Computed values

Within GGA-PBEsol, Pb3SnHgS5 [R3m] is found to have an effective mass of electrons of 0.17 m_e. GaBN2 [P-4m2] (+2% uniaxial strain along [110]) was studied in SCAN+rVV10 (remark: doubtful: the result may have an error that comes from the set-up or the analysis), where its effective mass of electrons equals 0.46 m_e. AgBiSiSe4 [I-4] was studied in r2SCAN meta-GGA, where its effective mass of electrons equals 0.51 m_e. C8H6S2 [P21/c] was studied in HLE17, where its effective mass of electrons equals 3.75 m_e. Within r2SCAN+D3(BJ), C20H17N3O3 [P1] (at 2 GPa) (remark: doubtful) is found to have an effective mass of electrons of 4.69 m_e. Within r2SCAN meta-GGA, K2CdSnI6 [R3] (-1% biaxial strain in the (0001) plane) is found to have an effective mass of electrons of 0.36 m_e. TeF6 (tellurium hexafluoride) [Im-3m] (at 6 GPa) was studied in rev-vdW-DF2, where its effective mass of electrons equals 0.66 m_e. Within HSE06 hybrid DFT, PbZn2O3 [Immm] (at 10 GPa) is found to have an effective mass of electrons of 0.82 m_e. V2O5 (vanadium pentoxide) [P-1] was studied in rev-vdW-DF2, where its effective mass of electrons equals 2.88 m_e. Within WC, Bi2O3 [P-421c] is found to have an effective mass of electrons of 0.44 m_e. Within GGA-PBEsol, Sr2ZrPtO6 [I4/m] (remark: doubtful) is found to have an effective mass of electrons of 0.43 m_e. Within WC, Cd5Be3S7Te [Cm] is found to have an effective mass of electrons of 0.19 m_e.